First-principles data

[r2SCAN+rVV10] (101) face of α-cristobalite (SiO2) bearing 4.9 single silanols (≡Si–OH) per square nanometre, reaction O-H* + GeCl4 + NH3 → O-GeCl3* + NH3·HCl (first ligand exchange), slab area 1.63 nm² per cell: highest occupied level of the slab (before the step, relative to vacuum) = -8.31 eV, lowest unoccupied level of the slab (before the step, relative to vacuum) = -1.60 eV
[r2SCAN with a full core hole] In-Zn-O in the amorphous phase (In:Zn at. ratio 1:2), O atom (neighbours Zn at 1.93 Å (which has 4 O), Zn at 1.94 Å (4 O), Zn at 1.99 Å (4 O), Zn at 2.00 Å (4 O)), pristine, quenched model 6, 1 eV broadening, energies calibrated against the measured ZnO peak (remark: such values missed their lab check; a learned potential made the glass): onset of the O K-edge absorption (where the cross-section reaches 0.25 Mb) = 532.44 eV, centroid of the O K-edge absorption (over 528 to 548 eV) = 538.71 eV, peak energy of the O K-edge absorption (1st of 2 peaks) = 534.5 eV, peak energy of the O K-edge absorption (2nd of 2 peaks) = 536.4 eV
[LC-ωPBE-D3(BJ)/SMD//B3LYP-D4] aqueous cleavage of the Ge-Ge bond of GeH(GeH3)2-GeH3 (a cluster model of germanium) by F⁻ with NH4⁺, 3 extra explicit H2O, [preassociated etchant] = 1 M, direct route, no adduct (remark: this method missed its lab check; no saddle was found, so a constrained structure stands in for it; in ωB97M-V/SMD it lies below a neighboring minimum, so is no barrier from that side): Gibbs energy of the first transition state relative to the separated reactants (Ge-F forms and Ge-Ge breaks, 25 °C) = 162.2 kJ/mol
[HSE06 on r2SCAN+rVV10 geometries] free-standing Hf0.5Zr0.5O2 slab (parent phase: antipolar orthorhombic Pbca, orientation: (100), cation layers: 6), Miller indices referred to a 10.0 × 5.2 × 5.1 Å cell, alternating Hf and Zr planes, 1 HF adsorbed per 27 Å² cell on each surface (remark: not checked against measurements; the bare film is only metastable): energy change from the bare film (per HF taken up, negative if favorable) = -2.223 eV
[r2SCAN+rVV10] bilayer of GaSe-type GaInSe2 (Se-Ga-In-Se from the bottom) on SnSe2 with its upper layer shifted 1/6 of the cell's long diagonal from AbC CaaC stacking, letters from the bottom, anions uppercase, strained to a common lattice, AbC AbbA reached at 1/3 (remark: not checked against measurements): energy relative to AbC AbbA stacking = 52.51 meV per unit cell, interlayer spacing between the facing atomic planes = 3.606 Å, electrostatic potential step (vacuum above minus below) = -229.2 mV
[DD-r2SCAN] 4H-SiC, complex formed by arsenic substituting for silicon and the carbon self-interstitial, lowest formation energy configuration for each q (remark: not checked against measurements): relaxation volume (charge -1, Fermi level at the valence band top) = 14.4 Å³, relaxation volume (charge -1, Fermi level at the conduction band bottom) = 13.9 Å³, slope of the formation energy with tensile biaxial strain in the (001) plane (charge -1, Fermi level at the valence band top) = -456 meV/%, slope of the formation energy with tensile strain under uniaxial stress along [100] (charge -1, Fermi level at the valence band top, minimum over orientations) = -274 meV/%, slope of the formation energy with tensile strain under uniaxial stress along [100] (charge -1, Fermi level at the valence band top, maximum over orientations) = -14 meV/%
[r2SCAN+rVV10] suspended 6-cation-layer-thick TiO2 membrane cut parallel to the (101) plane of anatase (I41/amd), p(2×1), clean surfaces, 2 substitutional N at O sites with 1 O vacancy per 39 Å² cell, dopants in the second cation layer from the surface (remark: not checked against measurements): solution energy (taking up NH3 and giving off H2O) = 2.723 eV per N, change on doping in the vacuum-level step (face near the dopants minus far face) = -0.07 eV
[ωB97M-V with measured sublimation enthalpies] reaction WBr5(g) + 15/17 (CH3)3CNH2(g) → W(s) + 20/17 CH3CCH(g) + 0.4412 N2(g) + 5 HBr(g) (remark: this method missed its lab check): reaction enthalpy at 298 K = 3.40 eV